| Crystal | Space group | Case | Functional | Remark | me* [m_e] |
|---|---|---|---|---|---|
| GaLu3O6 | #146 | - | r²SCAN | - | 0.39 |
| Al2InSc2N5 | #12 | - | GGA-PBE | - | 0.46 |
| Hf2ScLaO7 | #5 | +1.6% uniaxial strain along [010], other dimensions held | GGA-PBEsol | - | 0.51 |
| YGa2N3 | P-3m1 | - | r2SCAN+rVV10 | - | 0.34 |
| HfGa2CdO6 | #164 | - | PBE+D3(BJ) | - | 0.30 |
| BaSi6N8 | #44 | - | r²SCAN | - | 1.11 |
| RbSbF6 | #148 | +2.4% biaxial strain in the (10-10) plane | AM05 | - | 1.05 |
| SnGe2Si3N8 | Pm | - | r²SCAN | - | 0.36 |
| NaHZr2O5 | Cm | - | GGA-PBE | - | 1.43 |
| ordered Hf0.25Zr0.75O2 | #115 | -2.4% biaxial strain in the (001) plane, other dimensions held | PBEsol+SOC | - | 0.83 |
| Bi2As4SeTe8 | #8 | on the lattice of Bi2Sb4SeTe8 | DFT-LDA | doubtful: the gap is so narrow that the bands may be inverted | 0.12 |
| SnSi6Ge7 | #146 | +1.6% biaxial strain in the (0001) plane | GGA-PBEsol | doubtful: the gap is so narrow that the bands may be inverted | 0.13 |
| rock-salt SrSe | #225 | +1% biaxial strain in the (001) plane | GGA-PBEsol | doubtful | 0.38 |
| ordered MoS1.25Se0.75 | #156 | -2.4% biaxial strain in the (0001) plane | GFN1-xTB (tight binding) | doubtful: it relaxed to a cell whose proportions differ from the given one's by over 8% | 1.43 |
| Sr2HfTiO6 | Amm2 | -1% biaxial strain in the (001) plane | GGA-PBE | doubtful | 2.68 |
| AlGa2InO6 | #146 | -1% uniaxial strain along [11-20] | GGA-PBEsol | - | 0.25 |
| MoW2O9 | #65 | +1% biaxial strain in the (001) plane | GGA-PBE | doubtful: the gap is so narrow that the bands may be inverted | 0.24 |
| Ta3VO10 | Pm | at 10 GPa | GGA-PBEsol | doubtful | 2.11 |
| ordered AlAs0.5Sb0.5 | #31 | -3% uniaxial strain along [010] | GLLB-SC | doubtful | 0.33 |
| SnGeSiN4 | #6 | - | r²SCAN | - | 0.27 |
| Zn2CdMgO4 | #38 | +1.6% uniaxial strain along [010], other dimensions held | r²SCAN | - | 0.23 |
| ZrO2 | P42/nmc | at 7.5 GPa | r²SCAN | - | 0.81 |
| ordered MoS1.5Se0.5 | #11 | +0.5% uniaxial strain along [010] | optB88-vdW | doubtful | 0.81 |
| ScInN2 | C2/m | +3% biaxial strain in the (001) plane | GGA-PBEsol | - | 0.15 |